Relaxed structures from a DFT study of these cases:
- a Ge dangling bond (backed by two Si and one Ge) with added F near the interface of SiO2 on relaxed Si0.5Ge0.5(001)
- a Ge dangling bond (backed by two Si and one Ge) near the interface of SiO2 on relaxed Si0.5Ge0.5(001)

They can include metastable forms and reference structures, such as a clean host or a free molecule. Learned potentials proposed many of the starting structures, and made any amorphous part.

A periodic cell (FGe47H3O72Si89, charge -2), relaxed in r2SCAN:
212
Lattice="11.1006 0 0 0 11.1006 0 0.0499 0.6202 30.3851" pbc="T T T"
O 10.447 5.536 0.123
O 10.947 0.385 0.306
O 5.354 9.192 0.417
O 3.518 10.974 0.434
Ge 6.629 1.17 0.529
Ge 1.684 7.336 0.496
Si 4.693 4.796 0.699
Si 6.612 6.314 0.739
Si 0.955 1.494 0.792
Si 9.924 10.296 0.797
Si 9.519 4.455 0.907
Si 5.842 8.309 1.72
Si 2.697 0.338 1.817
Ge 5.612 2.942 1.918
Si 2.849 5.747 1.883
Ge 0.092 8.584 1.923
Si 8.226 0.171 2.045
Ge 10.965 3.043 2.112
Si 8.188 5.657 2.319
Ge 4.227 7.19 3.236
Ge 4.11 1.598 3.291
Si 1.446 4.393 3.31
Si 6.969 9.751 3.301
Si 1.521 9.911 3.295
Ge 9.719 7.189 3.351
Ge 9.586 1.577 3.463
Si 6.924 4.177 3.547
Ge 5.519 11.189 4.645
Ge 0.025 0.129 4.7
Si 2.77 2.999 4.712
Ge 0.021 5.729 4.72
Ge 5.5 5.683 4.744
Si 2.842 8.542 4.695
Si 8.355 8.531 4.77
Si 8.308 2.926 4.924
Ge 1.412 1.572 6.098
Si 4.099 4.34 6.146
Ge 1.447 7.138 6.096
Ge 6.977 7.086 6.113
Si 4.143 9.888 6.115
Si 9.714 9.89 6.137
Ge 6.914 1.467 6.159
Si 9.714 4.359 6.154
Ge 5.527 2.955 7.516
Ge 11.111 2.978 7.512
Si 2.749 5.701 7.516
Si 8.326 5.692 7.527
Ge 0.021 8.526 7.521
Ge 5.561 8.528 7.495
Si 2.772 11.245 7.492
Si 8.332 11.216 7.528
Ge 4.112 1.547 8.913
Ge 9.682 1.558 8.896
Si 1.404 4.333 8.902
Si 6.964 4.317 8.905
Ge 4.133 7.108 8.884
Ge 9.683 7.105 8.911
Si 1.427 9.893 8.912
Si 6.966 9.873 8.903
Si 2.761 2.98 10.282
Si 8.326 2.958 10.295
Ge 5.531 5.682 10.282
Ge 11.078 5.655 10.294
Si 2.782 8.51 10.291
Si 8.301 8.518 10.282
Ge 5.564 11.246 10.295
Ge 11.11 11.259 10.3
Si 9.653 9.895 11.634
Ge 1.427 1.594 11.709
Ge 6.96 1.582 11.716
Si 4.103 4.332 11.674
Si 9.676 4.295 11.705
Ge 1.413 7.061 11.661
Ge 6.944 7.101 11.68
Si 4.159 9.87 11.667
Ge 11.034 8.479 12.95
Si 8.29 5.668 13.045
Si 2.833 11.26 13.029
Ge 5.535 3.044 13.083
Ge 11.109 2.989 13.144
Si 2.731 5.629 13.101
Ge 5.522 8.498 13.099
Si 8.342 11.251 13.072
Si 1.394 9.835 14.217
Ge 9.698 7.016 14.403
Si 6.997 9.855 14.435
Ge 4.197 1.571 14.475
Ge 9.677 1.565 14.51
Si 6.923 4.415 14.517
Ge 4.054 7.071 14.479
Si 1.407 4.32 14.616
Si 2.621 8.534 15.722
Ge 0.099 11.139 15.695
Si 8.373 3.115 15.841
Si 8.358 8.45 15.768
Ge 5.653 11.22 15.848
Si 2.718 2.796 15.96
Ge 11.04 5.707 15.995
Ge 5.502 5.81 15.966
Si 10.188 9.378 16.922
Ge 3.594 10.35 16.892
Si 0.824 7.712 17.045
Si 7.148 1.584 17.085
Si 4.179 4.216 17.214
Si 1.659 0.97 17.276
Si 6.915 7.332 17.275
Ge 9.94 4.031 17.447
F 0.347 1.747 17.911
O 8.336 0.912 18.041
H 3.958 9.744 18.244
O 6.339 8.542 18.261
Si 5.549 2.658 18.368
O 3.278 5.051 18.366
O 7.535 6.31 18.366
O 9.824 9.866 18.47
O 1.105 7.582 18.696
O 2.101 0.502 18.878
O 4.513 1.527 18.949
Si 8.79 5.492 18.996
Si 8.923 11.017 19.156
O 2.35 2.933 19.632
Si 2.383 4.521 19.608
O 0.893 5.118 19.566
O 9.862 6.619 19.553
Si 3.074 1.494 19.667
O 6.265 3.246 19.704
Si 0.354 6.634 19.768
Si 6.536 9.136 19.75
O 7.616 10.329 19.85
O 9.84 0.677 20.285
O 5.1 9.663 20.334
O 8.162 4.87 20.405
Si 6.716 4.296 20.814
O 7.025 7.988 20.816
O 5.57 5.439 20.912
O 2.992 4.982 21.037
O 3.855 7.443 21.076
O 3.333 1.112 21.218
O 0.697 7.095 21.291
Si 4.178 5.926 21.537
Si 4.3 8.927 21.538
Si 10.456 11.423 21.736
O 3.006 9.75 22.03
O 10.041 9.883 21.985
O 0.958 11.506 22.007
O 6.792 3.498 22.223
Si 2.544 11.292 22.264
Si 6.826 7.993 22.417
O 5.397 8.715 22.746
O 9.753 1.251 22.861
Si 0.516 6.85 22.862
O 6.871 6.494 23.013
O 4.185 5.835 23.163
O 7.995 8.779 23.169
O 11.014 5.399 23.253
Si 9.554 9.093 23.286
O 10.533 7.853 23.492
O 1.913 7.056 23.65
Si 6.481 3.073 23.736
O 3.029 0.598 23.763
O 5.083 2.284 23.907
O 7.594 2.005 24.22
Si 9.204 1.953 24.196
O 9.743 3.448 24.236
Si 3.184 6.341 24.326
Si 10.082 4.976 24.501
Si 7.136 5.93 24.503
O 6.51 4.436 24.639
O 9.636 9.954 24.62
Si 4.007 1.424 24.747
O 8.735 5.847 24.689
O 2.749 5.067 25.213
O 3.917 7.411 25.293
O 3.085 2.482 25.542
O 9.697 1.226 25.561
O 6.505 6.978 25.581
O 10.889 5.12 25.893
Si 10.128 10.803 25.852
O 4.721 11.566 25.862
O 0.638 10.69 26.008
Si 3.151 3.916 26.256
Si 5.17 7.583 26.299
O 5.241 9.142 26.748
O 4.596 4.19 26.925
Si 4.497 10.544 27.109
O 9.458 10.203 27.203
O 2.899 10.323 27.286
Si 1.426 10.938 27.402
O 2.141 3.896 27.495
Si 10.61 5.062 27.472
O 4.952 6.705 27.646
O 1.363 1.41 27.708
O 9.106 5.572 27.814
O 10.797 3.542 28.049
Si 5.15 5.156 28.09
O 6.7 4.723 28.244
O 0.572 6.069 28.18
Si 1.173 2.894 28.284
O 5.01 11.137 28.545
Si 10.148 9.698 28.573
O 0.61 10.17 28.573
O 10.195 8.105 28.768
Si 7.971 5.409 28.953
Si 0.168 7.051 29.408
O 4.401 4.982 29.515
O 7.44 6.805 29.63
H 7.391 2.3 29.668
O 1.569 2.877 29.843
O 9.317 10.347 29.791
O 8.576 4.446 30.127
Si 5.04 11.268 30.185
H 2.76 8.953 30.348

A periodic cell (FGe47H3O72Si89, charge -1, net moment 1 μB), relaxed in r2SCAN:
212
Lattice="11.1006 0 0 0 11.1006 0 0.0499 0.6202 30.3851" pbc="T T T"
O 10.447 5.534 0.119
O 10.951 0.38 0.312
O 5.359 9.191 0.416
O 3.523 10.972 0.436
Ge 6.634 1.167 0.525
Ge 1.683 7.333 0.486
Si 4.693 4.792 0.699
Si 6.612 6.309 0.738
Si 0.958 1.49 0.795
Si 9.926 10.292 0.799
Si 9.521 4.453 0.904
Si 5.847 8.308 1.715
Si 2.703 0.335 1.818
Ge 5.62 2.94 1.916
Si 2.849 5.748 1.878
Ge 0.098 8.58 1.921
Si 8.229 0.171 2.044
Ge 10.969 3.043 2.11
Si 8.193 5.656 2.318
Ge 4.23 7.189 3.231
Ge 4.119 1.597 3.288
Si 1.451 4.391 3.306
Ge 9.726 7.186 3.347
Si 6.975 9.749 3.299
Si 1.526 9.908 3.295
Ge 9.591 1.577 3.46
Si 6.93 4.175 3.545
Ge 5.527 11.188 4.642
Ge 0.032 0.131 4.696
Si 2.78 3 4.707
Ge 0.029 5.728 4.716
Ge 5.506 5.683 4.738
Si 2.85 8.541 4.693
Si 8.364 8.531 4.765
Si 8.317 2.926 4.923
Ge 1.423 1.573 6.092
Si 4.108 4.34 6.141
Ge 1.456 7.136 6.093
Ge 6.986 7.085 6.106
Si 4.153 9.888 6.112
Si 9.722 9.89 6.132
Ge 6.924 1.466 6.156
Si 9.726 4.357 6.151
Ge 0.027 2.978 7.512
Ge 5.537 2.955 7.51
Si 2.759 5.702 7.512
Si 8.338 5.693 7.518
Ge 0.032 8.528 7.515
Ge 5.573 8.529 7.489
Si 2.781 11.248 7.485
Si 8.341 11.214 7.525
Ge 4.122 1.55 8.906
Ge 9.7 1.553 8.89
Si 1.417 4.338 8.905
Si 6.978 4.316 8.894
Ge 4.145 7.111 8.877
Ge 9.693 7.107 8.902
Si 1.439 9.896 8.904
Si 6.975 9.873 8.902
Si 2.777 2.982 10.281
Si 8.346 2.958 10.278
Ge 5.549 5.686 10.268
Ge 11.091 5.668 10.292
Si 2.797 8.518 10.281
Si 8.314 8.517 10.277
Ge 5.569 11.247 10.288
Ge 0.024 11.255 10.299
Si 9.667 9.885 11.634
Ge 1.442 1.592 11.704
Ge 6.981 1.583 11.692
Si 4.125 4.341 11.662
Si 9.69 4.297 11.69
Ge 1.424 7.081 11.657
Ge 6.952 7.106 11.674
Si 4.167 9.874 11.666
Si 8.305 5.666 13.03
Ge 11.06 8.495 12.974
Si 2.843 11.262 13.034
Ge 0.021 2.993 13.128
Ge 5.561 3.04 13.058
Si 2.758 5.656 13.078
Ge 5.532 8.501 13.096
Si 8.341 11.24 13.053
Si 1.404 9.861 14.26
Ge 4.25 1.559 14.447
Ge 9.703 7.012 14.397
Si 7.01 9.847 14.434
Ge 9.695 1.543 14.473
Si 6.918 4.438 14.496
Ge 4.06 7.089 14.485
Si 1.457 4.319 14.567
Si 2.645 8.556 15.75
Ge 0.084 11.164 15.736
Si 8.303 3.02 15.772
Si 8.371 8.446 15.776
Si 2.808 2.84 15.889
Ge 5.653 11.188 15.855
Ge 0.047 5.749 15.95
Ge 5.508 5.827 15.969
Si 10.182 9.387 16.947
Ge 3.558 10.417 16.904
Si 7.122 1.545 17.116
Si 0.844 7.751 17.072
Si 1.618 1.161 17.194
Si 4.201 4.237 17.227
Ge 9.705 4.259 17.257
Si 6.908 7.35 17.284
F 0.443 2.232 17.707
O 8.352 0.919 18.048
O 6.338 8.547 18.281
H 3.907 9.845 18.28
Si 5.514 2.631 18.387
O 3.262 5.053 18.354
O 7.515 6.299 18.368
O 9.795 9.847 18.493
O 1.084 7.601 18.72
O 1.93 0.638 18.788
O 4.421 1.518 18.89
Si 8.746 5.515 19.056
Si 8.909 11.013 19.178
O 0.858 5.121 19.515
Si 2.99 1.502 19.634
Si 2.361 4.549 19.606
O 9.84 6.612 19.567
O 2.342 2.969 19.688
O 6.232 3.159 19.748
Si 0.34 6.635 19.781
Si 6.523 9.141 19.775
O 7.59 10.348 19.86
O 9.844 0.68 20.282
O 8.127 4.816 20.399
O 5.091 9.668 20.356
Si 6.678 4.238 20.837
O 7.027 7.991 20.831
O 5.538 5.383 20.899
O 2.938 5.047 21.029
O 3.268 1.032 21.148
O 3.891 7.442 21.085
O 0.677 7.086 21.297
Si 4.169 5.92 21.547
Si 4.305 8.926 21.568
Si 10.428 11.414 21.75
O 9.976 9.882 21.979
O 0.929 11.462 22.023
O 2.995 9.72 22.062
O 6.794 3.474 22.251
Si 2.518 11.261 22.263
Si 6.824 7.976 22.438
O 5.408 8.721 22.768
O 9.735 1.26 22.858
Si 0.52 6.855 22.878
O 6.845 6.466 23.005
O 4.185 5.805 23.167
O 8.002 8.722 23.208
O 10.999 5.412 23.258
Si 9.549 9.094 23.307
O 10.574 7.891 23.513
O 1.93 7.042 23.635
O 3.025 0.615 23.735
Si 6.48 3.057 23.77
O 5.073 2.287 23.921
O 7.584 1.98 24.248
Si 9.196 1.955 24.205
O 9.701 3.462 24.209
Si 3.188 6.323 24.333
Si 10.066 4.979 24.504
Si 7.131 5.926 24.507
O 9.619 9.987 24.617
O 6.523 4.426 24.659
O 8.732 5.871 24.682
Si 3.994 1.419 24.75
O 2.74 5.054 25.216
O 3.918 7.398 25.29
O 3.068 2.471 25.547
O 9.724 1.246 25.564
O 6.5 6.979 25.576
O 10.875 5.094 25.894
Si 10.131 10.815 25.859
O 4.703 11.549 25.854
O 0.639 10.681 26.011
Si 3.142 3.904 26.263
Si 5.166 7.576 26.303
O 5.234 9.134 26.751
O 4.588 4.177 26.927
Si 4.49 10.536 27.112
O 9.455 10.215 27.205
O 2.895 10.315 27.297
Si 1.422 10.931 27.409
O 2.131 3.891 27.5
Si 10.602 5.052 27.476
O 4.951 6.693 27.644
O 1.355 1.404 27.712
O 9.098 5.564 27.812
O 10.791 3.536 28.062
Si 5.145 5.144 28.092
O 6.694 4.711 28.247
O 0.564 6.067 28.172
Si 1.167 2.886 28.291
O 5.01 11.136 28.542
Si 10.141 9.697 28.574
O 0.604 10.164 28.579
O 10.186 8.104 28.764
Si 7.966 5.4 28.953
Si 0.162 7.05 29.399
O 4.397 4.976 29.518
O 7.435 6.798 29.629
H 7.4 2.299 29.668
O 1.573 2.87 29.847
O 9.313 10.343 29.797
O 8.574 4.442 30.129
Si 5.043 11.266 30.182
H 2.762 8.951 30.345

A periodic cell (FGe47H3O72Si89, charge -1, net moment 1 μB), relaxed in r2SCAN:
212
Lattice="11.1006 0 0 0 11.1006 0 0.0499 0.6202 30.3851" pbc="T T T"
O 10.432 5.54 0.115
O 10.946 0.374 0.32
O 5.36 9.19 0.41
O 3.521 10.973 0.437
Ge 6.633 1.168 0.534
Ge 1.679 7.335 0.497
Si 4.692 4.791 0.71
Si 6.61 6.309 0.743
Si 0.956 1.483 0.802
Si 9.922 10.288 0.818
Si 9.517 4.454 0.91
Si 5.844 8.31 1.717
Si 2.705 0.333 1.824
Ge 5.62 2.941 1.927
Si 2.849 5.747 1.884
Ge 0.098 8.581 1.937
Si 8.226 0.172 2.055
Ge 10.97 3.045 2.112
Si 8.191 5.659 2.324
Ge 4.231 7.19 3.236
Ge 4.118 1.596 3.297
Si 1.455 4.391 3.312
Si 6.976 9.746 3.305
Si 1.535 9.907 3.303
Ge 9.726 7.185 3.359
Ge 9.593 1.578 3.468
Si 6.936 4.175 3.554
Ge 5.528 11.184 4.644
Ge 0.036 0.129 4.699
Si 2.78 3.003 4.708
Ge 0.032 5.725 4.723
Ge 5.508 5.68 4.74
Si 2.856 8.543 4.696
Si 8.364 8.531 4.769
Si 8.321 2.927 4.927
Ge 1.431 1.573 6.098
Si 4.103 4.341 6.144
Ge 1.464 7.138 6.097
Ge 6.99 7.083 6.111
Si 4.153 9.889 6.118
Si 9.721 9.892 6.135
Ge 6.93 1.464 6.157
Si 9.726 4.357 6.158
Ge 0.033 2.983 7.51
Ge 5.541 2.961 7.5
Si 2.761 5.699 7.506
Si 8.342 5.689 7.514
Ge 0.034 8.534 7.508
Ge 5.577 8.535 7.485
Si 2.786 11.244 7.484
Si 8.345 11.213 7.52
Ge 4.127 1.553 8.901
Ge 9.702 1.555 8.884
Si 1.43 4.338 8.903
Si 6.987 4.314 8.887
Ge 4.144 7.114 8.869
Ge 9.694 7.11 8.896
Si 1.447 9.892 8.901
Si 6.985 9.875 8.898
Ge 5.554 5.683 10.247
Si 2.788 2.991 10.268
Si 8.354 2.966 10.26
Ge 11.097 5.669 10.275
Si 2.802 8.52 10.269
Si 8.322 8.522 10.263
Ge 0.03 11.249 10.282
Ge 5.581 11.246 10.274
Ge 1.437 7.074 11.649
Si 4.169 9.879 11.647
Si 9.68 9.88 11.623
Ge 1.453 1.591 11.681
Ge 7.007 1.579 11.676
Si 4.139 4.343 11.652
Si 9.688 4.308 11.672
Ge 6.962 7.102 11.652
Ge 5.595 3.053 13.032
Si 8.309 5.668 13.011
Ge 11.071 8.491 12.962
Si 8.366 11.237 13.038
Si 2.844 11.259 13.01
Ge 0.031 3.007 13.091
Si 2.769 5.642 13.065
Ge 5.539 8.509 13.062
Si 1.389 9.884 14.25
Ge 4.254 1.587 14.405
Ge 9.701 7.017 14.382
Ge 4.069 7.092 14.449
Si 7.023 9.846 14.4
Ge 9.712 1.569 14.451
Si 6.927 4.451 14.491
Si 1.454 4.312 14.552
Si 2.624 8.528 15.708
Si 8.296 3.011 15.762
Si 8.384 8.469 15.755
Ge 0.088 11.218 15.755
Ge 5.705 11.24 15.793
Si 2.822 2.863 15.884
Ge 0.064 5.77 15.927
Ge 5.504 5.837 15.948
Si 10.193 9.416 16.937
Ge 3.735 10.267 16.851
Si 1.995 0.861 16.975
Si 7.12 1.557 17.137
Si 0.837 7.769 17.076
Si 4.207 4.262 17.235
Si 6.953 7.313 17.246
Ge 9.77 4.213 17.26
F 10.928 2.969 17.78
O 8.345 0.932 18.073
O 7.649 6.187 18.198
O 6.382 8.444 18.313
H 3.936 9.87 18.308
Si 5.491 2.641 18.393
O 3.252 5.062 18.362
O 9.8 9.852 18.487
O 1.832 0.743 18.64
O 1.056 7.653 18.731
O 4.333 1.56 18.833
Si 8.796 5.471 19.079
Si 8.908 11.007 19.183
O 0.844 5.183 19.52
Si 2.891 1.545 19.563
Si 2.33 4.576 19.606
O 9.822 6.625 19.602
O 2.236 2.997 19.675
O 6.197 3.112 19.783
Si 0.325 6.69 19.806
Si 6.554 9.088 19.787
O 7.595 10.316 19.847
O 9.836 0.67 20.293
O 5.112 9.619 20.339
O 8.096 4.804 20.389
Si 6.659 4.211 20.851
O 5.521 5.359 20.896
O 7.063 7.957 20.857
O 3.166 1.002 21.049
O 2.923 5.033 21.034
O 3.888 7.422 21.092
O 0.663 7.144 21.318
Si 4.159 5.9 21.559
Si 4.318 8.904 21.565
Si 10.401 11.397 21.768
O 3.017 9.717 22.044
O 9.899 9.882 21.997
O 0.902 11.394 22.033
Si 2.501 11.247 22.232
O 6.804 3.469 22.269
Si 6.83 7.939 22.462
O 5.419 8.704 22.764
O 9.743 1.276 22.864
Si 0.523 6.894 22.903
O 6.822 6.428 23.018
O 4.178 5.78 23.174
O 10.984 5.455 23.261
O 8.003 8.657 23.263
Si 9.531 9.101 23.349
O 1.947 7.048 23.634
O 10.614 7.95 23.564
O 3.034 0.642 23.679
Si 6.492 3.047 23.791
O 5.089 2.272 23.92
Si 9.214 1.969 24.217
O 9.704 3.482 24.189
O 7.602 1.975 24.266
Si 3.191 6.316 24.344
Si 10.066 4.995 24.512
Si 7.127 5.914 24.529
O 9.566 10.03 24.633
Si 3.989 1.415 24.736
O 6.532 4.411 24.684
O 8.729 5.882 24.689
O 2.732 5.055 25.227
O 3.927 7.396 25.287
O 3.068 2.474 25.525
O 9.759 1.275 25.575
O 6.498 6.974 25.588
O 4.678 11.531 25.837
O 10.875 5.096 25.898
Si 10.125 10.832 25.877
O 0.631 10.658 26.01
Si 3.139 3.898 26.267
Si 5.164 7.572 26.317
O 5.233 9.131 26.756
O 4.586 4.171 26.929
Si 4.482 10.531 27.115
O 9.448 10.241 27.224
O 2.887 10.299 27.293
Si 1.417 10.92 27.409
O 2.128 3.876 27.499
Si 10.601 5.048 27.485
O 4.939 6.684 27.649
O 1.35 1.397 27.687
O 9.095 5.558 27.812
O 10.788 3.528 28.057
Si 5.143 5.135 28.101
O 6.695 4.71 28.241
O 0.564 6.061 28.178
Si 1.161 2.873 28.29
O 5 11.141 28.538
Si 10.138 9.7 28.587
O 0.601 10.169 28.586
O 10.191 8.103 28.746
Si 7.964 5.398 28.959
Si 0.161 7.052 29.403
O 4.4 4.964 29.526
O 7.431 6.795 29.63
H 7.399 2.295 29.674
O 1.569 2.848 29.841
O 9.312 10.33 29.815
O 8.573 4.44 30.132
Si 5.042 11.268 30.185
H 2.755 8.949 30.342

A periodic cell (FGe47H3O72Si89, charge -2), relaxed in r2SCAN:
212
Lattice="11.1006 0 0 0 11.1006 0 0.0499 0.6202 30.3851" pbc="T T T"
O 10.423 5.54 0.111
O 10.936 0.382 0.315
O 5.346 9.192 0.41
O 3.509 10.982 0.428
Ge 6.623 1.174 0.544
Ge 1.674 7.343 0.513
Si 4.686 4.798 0.72
Si 0.946 1.488 0.809
Si 6.601 6.316 0.751
Si 9.914 10.297 0.827
Si 9.509 4.459 0.918
Si 5.833 8.315 1.723
Si 2.699 0.338 1.825
Ge 5.611 2.951 1.935
Si 2.845 5.749 1.889
Ge 0.087 8.593 1.945
Si 8.217 0.176 2.06
Ge 10.962 3.049 2.12
Si 8.184 5.667 2.329
Ge 4.225 7.193 3.243
Ge 4.108 1.602 3.302
Si 1.451 4.396 3.316
Si 6.97 9.748 3.308
Si 1.535 9.913 3.305
Ge 9.718 7.191 3.369
Ge 9.584 1.58 3.477
Si 6.933 4.18 3.56
Ge 5.521 11.184 4.642
Ge 0.032 0.128 4.699
Si 2.771 3.011 4.708
Ge 0.026 5.728 4.725
Ge 5.501 5.678 4.74
Si 2.849 8.553 4.695
Si 8.355 8.536 4.772
Si 8.313 2.932 4.928
Ge 1.425 1.578 6.1
Si 4.09 4.345 6.146
Ge 1.46 7.145 6.097
Ge 6.982 7.085 6.114
Si 4.142 9.895 6.118
Si 9.712 9.896 6.137
Ge 6.923 1.465 6.157
Si 9.715 4.361 6.16
Ge 0.024 2.992 7.506
Ge 5.533 2.968 7.495
Si 2.753 5.701 7.499
Si 8.336 5.689 7.51
Ge 0.027 8.54 7.505
Ge 5.567 8.546 7.48
Si 2.778 11.244 7.477
Si 8.338 11.218 7.514
Ge 4.117 1.557 8.896
Ge 9.689 1.562 8.881
Si 1.427 4.342 8.898
Si 6.984 4.318 8.883
Ge 4.132 7.12 8.864
Ge 9.684 7.113 8.893
Si 1.444 9.895 8.897
Si 6.979 9.881 8.893
Ge 5.546 5.683 10.233
Si 2.781 3.002 10.258
Si 8.345 2.975 10.252
Ge 11.092 5.67 10.267
Si 2.795 8.529 10.26
Si 8.314 8.53 10.252
Ge 5.577 11.248 10.263
Ge 0.024 11.253 10.27
Si 4.129 4.348 11.643
Ge 1.433 7.077 11.641
Ge 6.957 7.103 11.639
Si 4.162 9.885 11.635
Si 9.672 9.886 11.612
Ge 1.451 1.593 11.668
Ge 7.002 1.582 11.668
Si 9.677 4.314 11.664
Ge 11.064 8.499 12.947
Ge 5.593 3.068 13.019
Si 8.302 5.672 12.997
Ge 5.536 8.517 13.047
Si 8.359 11.238 13.022
Si 2.837 11.26 12.991
Ge 0.028 3.014 13.076
Si 2.763 5.642 13.053
Si 1.383 9.89 14.235
Ge 4.246 1.596 14.389
Ge 9.706 1.573 14.435
Ge 9.693 7.024 14.372
Ge 4.062 7.098 14.435
Si 7.018 9.852 14.389
Si 1.452 4.315 14.541
Si 6.924 4.461 14.484
Si 8.29 3.017 15.746
Si 2.616 8.537 15.694
Si 8.379 8.478 15.746
Ge 0.086 11.225 15.74
Ge 5.702 11.25 15.778
Si 2.818 2.872 15.873
Ge 0.061 5.777 15.91
Ge 5.499 5.845 15.935
Ge 3.731 10.275 16.836
Si 10.191 9.423 16.923
Si 1.992 0.868 16.962
Si 7.116 1.564 17.123
Si 0.832 7.774 17.062
Ge 9.766 4.218 17.24
Si 4.205 4.268 17.217
Si 6.946 7.321 17.232
F 10.918 2.978 17.791
O 8.338 0.948 18.077
O 7.639 6.204 18.201
O 6.375 8.452 18.307
H 3.928 9.873 18.294
Si 5.487 2.65 18.373
O 3.255 5.064 18.36
O 9.799 9.864 18.477
O 1.828 0.749 18.633
O 1.05 7.654 18.723
O 4.332 1.567 18.825
Si 8.791 5.473 19.059
Si 8.906 11.015 19.173
O 0.843 5.182 19.517
Si 2.891 1.549 19.55
Si 2.331 4.578 19.597
O 9.817 6.622 19.601
O 2.235 3 19.682
O 6.181 3.117 19.777
Si 0.321 6.69 19.794
Si 6.552 9.095 19.777
O 7.597 10.318 19.846
O 9.831 0.674 20.293
O 5.112 9.629 20.338
O 8.092 4.804 20.375
Si 6.655 4.215 20.836
O 5.521 5.369 20.896
O 7.056 7.964 20.852
O 3.167 1.002 21.039
O 2.92 5.04 21.029
O 3.885 7.43 21.087
O 0.659 7.14 21.311
Si 4.155 5.906 21.551
Si 4.316 8.912 21.559
Si 10.4 11.403 21.764
O 3.015 9.722 22.043
O 9.905 9.887 21.999
O 0.902 11.404 22.031
Si 2.502 11.255 22.223
O 6.802 3.476 22.259
Si 6.826 7.948 22.455
O 5.414 8.71 22.761
O 9.745 1.279 22.866
Si 0.516 6.889 22.893
O 6.821 6.438 23.015
O 4.173 5.789 23.168
O 10.98 5.45 23.26
O 7.996 8.671 23.256
Si 9.528 9.102 23.345
O 1.937 7.047 23.633
O 10.6 7.94 23.554
O 3.033 0.649 23.672
Si 6.489 3.054 23.779
O 5.087 2.275 23.913
Si 9.211 1.97 24.219
O 9.709 3.48 24.206
O 7.599 1.984 24.257
Si 3.186 6.32 24.34
Si 10.064 4.999 24.516
Si 7.121 5.92 24.525
O 9.569 10.021 24.636
Si 3.989 1.419 24.733
O 6.524 4.416 24.675
O 8.723 5.881 24.686
O 2.734 5.057 25.224
O 3.921 7.401 25.282
O 3.07 2.48 25.522
O 9.744 1.268 25.576
O 6.491 6.978 25.584
O 4.676 11.534 25.833
O 10.872 5.116 25.9
Si 10.119 10.828 25.881
O 0.626 10.663 26.009
Si 3.14 3.902 26.269
Si 5.157 7.575 26.315
O 5.225 9.136 26.75
O 4.585 4.176 26.931
Si 4.478 10.538 27.116
O 9.445 10.237 27.227
O 2.882 10.308 27.285
Si 1.412 10.928 27.409
O 2.125 3.88 27.497
Si 10.597 5.061 27.49
O 4.93 6.687 27.645
O 1.344 1.406 27.679
O 9.09 5.566 27.813
O 10.784 3.535 28.047
Si 5.141 5.14 28.107
O 6.695 4.721 28.234
O 0.564 6.067 28.184
Si 1.155 2.879 28.291
O 4.995 11.145 28.537
Si 10.136 9.702 28.596
O 0.598 10.178 28.584
O 10.195 8.107 28.746
Si 7.96 5.406 28.965
Si 0.163 7.058 29.415
O 4.399 4.967 29.529
O 7.422 6.801 29.631
H 7.385 2.293 29.676
O 1.558 2.852 29.841
O 9.309 10.334 29.818
O 8.568 4.444 30.132
Si 5.035 11.274 30.191
H 2.744 8.951 30.334
